Simulation summary

Ta2SiP (P4mm) by GGA-PBEsol (remark: without LO-TO splitting) -> highest Γ-point phonon frequency 340 1/cm
K2ThPbSeS3 (Pm) by GGA-PBEsol (remark: without LO-TO splitting) -> highest Γ-point phonon frequency 272 1/cm
TiAg (Pmma) by r²SCAN (remark: without LO-TO splitting) -> highest Γ-point phonon frequency 221 1/cm
MgY2Zn (Fm-3m) by MACE-MPA-0 (machine-learned potential) (remark: without LO-TO splitting) -> highest Γ-point phonon frequency 213 1/cm
Pb2Zn3CdO6 (C2) by r²SCAN (remark: without LO-TO splitting) -> highest Γ-point phonon frequency 587 1/cm
C (Fd-3m), +1.12% shear strain between [001] and [110] by HSE (remark: without LO-TO splitting) -> highest Γ-point phonon frequency 1386 1/cm; vs experiment: unstrained C (diamond, Fd-3m): highest zone-centre phonon 1332 cm⁻¹ (single crystal, Raman)
K2GaF5 (P4/mmm) by r²SCAN (remark: without LO-TO splitting) -> highest Γ-point phonon frequency 541 1/cm
IBrCl2 (P-1), at 8 GPa by MACE-MPA-0+D3(BJ) (machine-learned potential) (remark: without LO-TO splitting) -> highest Γ-point phonon frequency 319 1/cm